{"formula": "scandium rhodium germanide Sc₂Rh₃Ge", "sg": "R-3m", "xc": "HSE06", "density of states within about 0.2 eV of the Fermi level [states/eV per atom]": 0.515}